Relaxed structures from a DFT study of an O vacancy in amorphous In-Ga-Zn oxide (In:Ga:Zn = 10:1:1)

They can include metastable forms and reference structures, such as a clean host or a free molecule. Learned potentials proposed many of the starting structures, and made any amorphous part.

A periodic cell (Ga6In60O104Zn6, charge +2), relaxed in r2SCAN:
176
Lattice="13.3438 0 0 0 13.3438 0 0 0 13.3438" pbc="T T T"
O 6.188 1.072 0.009
In 11.861 1.746 0.07
O 1.477 7.719 0.124
O 13.301 13.161 0.102
O 3.4 1.4 0.179
O 7.397 4.988 0.205
O 5.011 6.526 0.158
In 8.017 7.236 0.2
O 0.475 2.644 0.345
O 6.634 9.107 0.368
O 8.717 2.419 0.487
O 9.328 9.205 0.587
Ga 11.178 9.373 0.588
O 7.981 12.248 0.585
O 1.346 10.558 0.725
O 4.233 11.692 0.69
In 3.336 3.491 0.816
In 6.673 2.964 1.071
O 11.447 11.195 1.105
In 11.392 6.121 1.171
Ga 1.824 8.915 1.425
In 4.719 0.149 1.688
O 13.219 5.213 1.664
In 5.301 10.145 1.655
In 9.754 12.374 1.723
O 11.751 8.11 1.769
O 3.611 8.962 1.848
In 0.115 11.853 1.869
O 5.034 3.796 2.141
In 5.096 5.904 2.069
O 11.594 1.669 2.212
Zn 0.058 3.216 2.161
O 8.632 7.02 2.185
O 2.07 3.859 2.435
O 10.395 4.622 2.53
O 6.205 1.246 2.716
In 9.668 2.426 2.671
In 9.05 8.891 2.825
O 7.809 3.438 2.887
O 3.248 0.963 3.024
O 1.32 8.009 2.985
O 5.836 11.77 2.961
O 9.137 0.422 3.094
O 9.027 10.924 3.107
In 1.398 5.81 3.173
O 3.555 6.332 3.376
O 13.06 10.412 3.365
In 8.47 5.328 3.502
O 6.483 6.07 3.56
O 0.582 13.023 3.597
In 12.721 8.36 3.794
O 5.524 8.952 3.761
In 7.338 13.058 3.818
In 3.286 8.588 3.91
O 13.207 2.991 4.06
In 12.269 1.046 4.199
In 2.388 2.814 4.161
In 6.151 2.83 4.153
O 12.923 6.211 4.343
O 10.685 8.755 4.28
In 11.515 4.508 4.436
In 2.716 12.941 4.439
O 3.138 10.637 4.543
Zn 10.334 10.866 4.495
Ga 6.465 7.59 4.591
O 10.316 2.671 4.817
O 8.137 8.298 4.822
In 5.377 10.817 4.834
O 11.43 12.427 4.861
O 4.35 3.436 4.985
O 9.819 5.824 5.034
O 1.937 4.774 5.157
In 0.01 11.353 5.207
O 7.089 1.178 5.384
In 3.887 5.625 5.449
Ga 9.748 7.609 5.442
O 7.434 4.067 5.503
O 2.866 7.521 5.603
O 4.49 12.642 5.624
O 7.201 11.712 5.685
O 2.444 1.552 5.777
O 13.335 9.139 5.834
Zn 0.412 5.429 6.123
O 5.691 6.806 6.071
In 8.623 2.36 6.222
O 1.632 12.293 6.175
O 12.633 0.974 6.303
O 10.037 10.527 6.372
O 12.049 4.45 6.559
O 4.936 9.944 6.699
In 6.035 13.135 6.946
In 3.98 2.573 6.964
In 1.601 8.185 7.025
In 3.256 11.175 6.951
In 10.856 12.544 7.002
O 10.538 7.65 7.086
In 6.786 5.076 7.22
In 11.722 9.358 7.216
In 1.133 0.773 7.262
O 9.955 1.037 7.289
In 11.613 2.468 7.337
O 12.561 11.383 7.331
O 4.615 4.576 7.361
In 8.169 10.652 7.363
O 0.283 6.693 7.58
O 5.591 1.601 7.793
In 5.393 8.254 7.765
In 10.869 5.71 7.851
O 7.814 3.126 8.089
O 7.466 8.863 8.077
O 1.969 9.932 8.183
O 3.333 7.548 8.315
O 8.738 5.724 8.371
O 4.289 12.34 8.381
O 2.702 1.803 8.454
O 7.069 12.11 8.57
O 13.246 2.087 8.726
O 10.523 3.612 8.71
O 6.154 6.457 8.746
O 9.763 11.434 8.761
O 2.168 4.759 8.972
In 4.024 5.709 9.035
O 1.236 12.841 9.015
O 12.297 9.314 9.241
In 0.348 10.935 9.255
Ga 8.684 4.121 9.426
In 0.519 5.98 9.546
In 8.015 7.412 9.49
In 6.586 2.022 9.581
O 11.771 5.883 9.72
O 4.936 9.274 9.666
In 3.183 0.157 9.809
In 1.603 2.995 9.811
In 5.495 11.312 9.818
Zn 8.679 12.537 9.876
In 2.87 8.906 9.962
In 13.145 0.58 10.257
In 10.595 10.01 10.256
O 6.979 3.924 10.433
O 4.801 1.386 10.537
O 9.713 8.127 10.456
O 12.29 12.048 10.496
In 11.533 3.691 10.629
O 7.959 0.754 10.683
O 1.585 7.323 10.705
O 0.235 4.202 10.87
O 9.611 4.515 10.968
O 4.405 6.193 10.97
O 1.392 10.113 11.031
O 1.688 1.283 11.091
O 3.827 11.937 11.057
O 6.78 10.451 11.231
O 11.756 1.687 11.277
Zn 10.815 6.721 11.295
O 7.157 7.166 11.541
O 9.642 11.362 11.561
In 5.692 8.672 11.694
In 6.013 5.194 11.885
In 0.236 8.431 11.938
O 3.682 8.934 12.097
O 11.868 9.637 12.234
Ga 4.813 1.689 12.292
O 12.485 6.609 12.423
In 11.595 12.032 12.434
In 3.107 6.79 12.526
In 2.874 10.906 12.574
In 8.247 0.622 12.745
O 5.046 3.478 12.76
In 8.094 10.544 12.798
In 0.272 4.76 12.929
O 11.417 3.859 12.998
In 9.316 4.268 12.985
O 2.352 4.891 12.988
Zn 1.489 1.082 13.06
O 9.87 6.345 13.071
O 10.358 0.203 13.313

A periodic cell (Ga6In60O104Zn6, charge +2), relaxed in HSE06:
176
Lattice="13.3438 0 0 0 13.3438 0 0 0 13.3438" pbc="T T T"
O 6.16 1.082 0.058
In 11.857 1.735 0.118
In 8.064 7.259 0.131
O 1.522 7.752 0.114
O 13.293 13.161 0.117
O 3.384 1.435 0.193
O 7.411 4.989 0.183
O 4.979 6.494 0.175
O 6.611 9.146 0.348
O 0.456 2.645 0.374
O 8.681 2.413 0.532
O 9.317 9.178 0.478
Ga 11.16 9.385 0.52
O 7.996 12.255 0.573
O 1.378 10.568 0.73
O 4.241 11.711 0.702
In 3.344 3.53 0.786
O 11.446 11.198 1.042
In 6.656 2.986 1.096
In 11.413 6.128 1.14
Ga 1.863 8.928 1.43
O 13.257 5.266 1.642
In 4.724 0.167 1.692
In 5.315 10.168 1.661
In 9.763 12.398 1.718
O 11.593 8.136 1.795
O 3.633 8.993 1.882
In 0.104 11.834 1.854
O 5.01 3.821 2.12
In 5.097 5.919 2.087
O 8.631 7.033 2.107
O 11.474 1.478 2.226
Zn 0.126 3.287 2.163
O 2.097 3.855 2.448
O 10.392 4.619 2.467
In 9.633 2.375 2.726
O 6.166 1.273 2.771
In 9.239 8.821 2.779
O 7.803 3.454 2.909
O 3.261 0.941 3.043
O 1.326 8.02 2.975
O 9.17 10.839 3.018
O 5.835 11.768 2.984
O 9.058 0.375 3.107
In 1.413 5.817 3.196
In 8.498 5.36 3.394
O 3.56 6.341 3.39
O 13.045 10.415 3.369
O 6.516 6.082 3.533
O 0.593 13.001 3.576
In 12.747 8.363 3.812
O 5.514 8.952 3.802
In 3.296 8.6 3.928
In 7.274 13.087 3.857
O 13.044 3.036 3.985
In 2.578 2.807 4.122
In 12.309 1.032 4.167
In 6.213 2.844 4.216
O 12.935 6.216 4.328
O 10.741 8.731 4.348
In 11.474 4.505 4.415
In 2.719 12.918 4.441
O 3.139 10.646 4.548
Zn 10.338 10.876 4.502
Ga 6.496 7.591 4.58
O 10.226 2.704 4.82
O 8.18 8.265 4.766
In 5.37 10.811 4.853
O 11.446 12.437 4.891
O 4.414 3.461 5.01
O 9.803 5.817 4.953
O 1.958 4.755 5.139
In 0.003 11.361 5.208
O 7.093 1.179 5.431
Ga 9.755 7.574 5.445
In 3.878 5.652 5.464
O 7.414 4.042 5.595
O 2.835 7.526 5.601
O 4.487 12.634 5.636
O 7.179 11.713 5.702
O 2.48 1.589 5.769
O 13.34 9.144 5.849
Zn 0.4 5.412 6.095
O 5.69 6.812 6.054
O 12.704 1.06 6.245
O 1.631 12.302 6.164
In 8.633 2.353 6.266
O 10.019 10.535 6.38
O 12.023 4.467 6.537
O 4.905 9.941 6.706
In 3.981 2.591 6.989
In 1.592 8.177 7.04
In 3.243 11.18 6.958
In 10.842 12.526 7.013
In 6.007 13.138 6.968
O 10.549 7.611 7.083
In 1.155 0.789 7.243
In 6.757 5.082 7.245
In 11.701 9.354 7.185
O 10.021 1.04 7.276
In 11.646 2.481 7.318
O 12.551 11.39 7.318
O 4.587 4.596 7.376
In 8.155 10.665 7.376
O 0.325 6.654 7.59
O 5.566 1.598 7.82
In 5.389 8.263 7.761
In 10.871 5.69 7.889
O 7.841 3.051 8.137
O 7.463 8.869 8.067
O 1.963 9.925 8.176
O 3.342 7.554 8.32
O 8.738 5.7 8.423
O 4.266 12.338 8.39
O 2.691 1.808 8.457
O 7.039 12.106 8.571
O 13.245 2.07 8.727
O 10.566 3.624 8.694
O 6.152 6.479 8.727
O 9.736 11.446 8.761
O 2.173 4.756 9.041
O 1.236 12.841 8.997
In 4.012 5.722 9.051
O 12.267 9.347 9.198
In 0.344 10.934 9.24
Ga 8.665 4.085 9.439
In 8.012 7.419 9.476
In 6.56 2.027 9.607
In 0.51 5.967 9.56
O 4.932 9.286 9.667
In 3.174 0.162 9.811
In 1.583 2.986 9.812
O 11.76 5.886 9.752
In 5.471 11.319 9.821
Zn 8.643 12.526 9.901
In 2.873 8.909 9.958
In 13.161 0.568 10.247
In 10.591 10.017 10.241
O 6.896 3.969 10.373
O 9.707 8.139 10.432
O 12.312 12.047 10.501
O 4.793 1.368 10.564
In 11.52 3.624 10.638
O 7.911 0.742 10.719
O 1.575 7.329 10.689
O 0.201 4.185 10.865
O 9.565 4.22 11.008
O 4.406 6.181 10.977
O 1.406 10.112 11.012
O 1.687 1.282 11.086
O 3.816 11.947 11.061
O 6.777 10.485 11.222
O 11.812 1.655 11.318
Zn 10.87 6.792 11.299
O 7.144 7.196 11.531
O 9.653 11.353 11.55
In 5.699 8.714 11.695
In 6.011 5.195 11.891
In 0.279 8.446 11.943
O 3.693 8.94 12.088
O 11.888 9.595 12.192
Ga 4.803 1.69 12.313
In 11.576 12.079 12.412
O 12.515 6.63 12.455
In 3.116 6.782 12.519
In 2.896 10.905 12.576
In 8.222 0.643 12.769
O 5.054 3.478 12.754
In 8.086 10.565 12.789
In 0.257 4.746 12.916
O 11.429 3.842 13.025
In 9.333 4.242 13.032
O 2.329 4.893 12.969
O 9.892 6.309 13.013
Zn 1.474 1.095 13.062
O 10.335 0.216 13.291

A periodic cell (Ga6In60O105Zn6), relaxed in r2SCAN:
177
Lattice="13.3438 0 0 0 13.3438 0 0 0 13.3438" pbc="T T T"
O 6.186 1.19 0.019
O 11.405 3.816 0.02
O 1.319 7.769 0.001
In 11.83 1.669 0.146
O 7.616 4.769 0.055
O 5.95 6.808 0.246
In 8.123 7.001 0.186
O 13.321 13.103 0.154
O 3.392 1.566 0.301
O 0.402 2.577 0.387
O 9.315 9.037 0.491
Ga 11.172 9.294 0.534
O 6.611 9.398 0.513
O 8.789 2.32 0.586
O 1.407 10.524 0.696
O 8.001 12.281 0.653
In 3.332 3.784 0.774
O 4.119 11.861 0.798
O 3.182 5.914 1.016
In 6.751 3.038 1.117
O 11.435 11.116 1.078
In 11.192 5.963 1.329
Ga 1.937 8.854 1.297
O 13.249 5.294 1.468
O 11.768 8.008 1.679
In 5.258 10.33 1.723
In 4.628 0.313 1.753
In 0.129 11.723 1.839
In 9.799 12.43 1.797
O 3.675 8.989 1.864
In 5.073 6.099 1.994
Zn 0.142 3.361 2.116
O 9.1 6.768 2.121
O 5.142 3.933 2.19
O 11.413 1.235 2.257
O 2.078 3.832 2.453
O 6.159 1.342 2.741
O 10.456 4.455 2.711
In 9.15 8.755 2.723
In 9.672 2.343 2.785
In 1.638 5.885 2.908
O 1.403 8.016 2.897
O 7.86 3.424 2.969
O 9.153 10.79 3.001
O 5.736 11.902 3.072
O 9.053 0.365 3.243
O 3.226 1.054 3.18
O 6.661 6.261 3.372
O 13.1 10.327 3.365
O 0.679 12.897 3.541
O 3.744 6.458 3.57
In 8.507 5.283 3.672
In 12.784 8.277 3.718
O 13.155 2.9 3.931
In 3.286 8.638 3.943
O 5.511 9.044 3.853
In 7.212 13.181 3.912
In 12.423 0.87 4.071
In 6.067 2.967 4.134
In 2.417 2.859 4.231
O 13.03 6.18 4.215
O 10.759 8.685 4.238
In 11.646 4.476 4.444
Zn 10.378 10.761 4.452
In 2.696 12.947 4.505
Ga 6.465 7.631 4.558
O 3.1 10.69 4.569
O 8.195 8.266 4.696
O 11.502 12.296 4.824
In 5.342 10.873 4.913
O 10.267 2.722 4.989
O 4.33 3.481 5.107
O 1.96 4.805 5.139
O 9.905 5.823 5.195
In 0.067 11.257 5.226
Ga 9.776 7.657 5.44
O 6.931 1.285 5.47
O 7.408 4.191 5.501
In 3.845 5.706 5.551
O 2.813 7.606 5.66
O 7.165 11.79 5.742
O 4.44 12.682 5.724
O 2.381 1.643 5.91
O 13.335 9.102 5.864
Zn 0.471 5.523 6.086
O 5.73 6.851 6.066
O 12.671 0.907 6.154
O 1.586 12.342 6.231
In 8.52 2.4 6.288
O 10.022 10.477 6.349
O 12.186 4.421 6.487
O 4.897 10.021 6.765
In 11.463 2.377 6.949
In 10.843 12.48 6.942
In 3.219 11.248 7.035
In 5.98 13.19 7.04
In 3.847 2.678 7.125
O 10.505 7.674 7.108
In 1.595 8.201 7.137
O 9.836 0.897 7.171
In 6.699 5.144 7.244
In 11.738 9.326 7.262
In 1.036 0.893 7.354
In 8.161 10.698 7.368
O 12.545 11.349 7.36
O 4.543 4.669 7.452
In 10.721 5.613 7.576
O 0.333 6.662 7.651
In 5.384 8.316 7.78
O 5.375 1.569 7.969
O 7.475 8.869 7.989
O 7.58 3.111 8.073
O 10.237 3.552 8.2
O 1.967 9.979 8.227
O 3.377 7.615 8.326
O 8.634 5.72 8.376
O 4.274 12.354 8.486
O 2.506 1.983 8.646
O 7.043 12.111 8.616
O 12.753 1.94 8.667
O 6.093 6.521 8.786
O 9.745 11.416 8.766
O 1.237 12.912 9.04
In 4.03 5.838 9.179
Ga 8.605 4.07 9.324
O 2.234 4.844 9.263
O 12.357 9.308 9.295
In 0.35 10.995 9.258
O 11.593 5.59 9.467
In 8.005 7.476 9.462
In 6.478 2.061 9.672
In 0.372 5.925 9.653
O 4.977 9.285 9.713
In 3.18 0.245 9.837
In 5.512 11.295 9.922
Zn 8.642 12.505 9.917
In 11.559 3.326 9.989
In 2.948 8.975 10.015
In 13.174 0.634 10.311
O 9.812 8.092 10.291
In 10.592 10.01 10.251
O 6.944 3.995 10.41
In 2.013 3.201 10.457
O 12.308 12.069 10.511
O 4.599 1.695 10.627
O 1.679 7.368 10.598
O 7.828 0.709 10.721
O 0.061 3.985 10.71
O 9.678 3.788 10.778
O 1.439 10.209 11.01
Zn 10.885 6.657 11.066
O 3.906 12.084 11.147
O 1.696 1.242 11.23
O 4.457 6.331 11.174
O 6.807 10.365 11.275
O 11.749 1.659 11.358
O 7.298 7.199 11.453
O 9.618 11.35 11.558
O 12.728 6.531 11.729
In 0.238 8.518 11.736
In 6.135 5.27 11.9
In 5.71 8.576 11.971
O 3.683 8.998 12.179
O 11.845 9.619 12.186
O 2.175 4.423 12.325
Ga 4.777 1.847 12.399
In 2.793 6.594 12.409
In 11.594 12.006 12.434
In 2.915 10.981 12.59
In 8.224 0.616 12.783
O 5.047 3.65 12.804
In 9.443 4.042 12.778
In 0.021 4.615 12.754
O 10.016 6.188 12.855
In 8.092 10.56 12.87
Zn 1.506 1.062 13.198
O 10.349 0.138 13.292
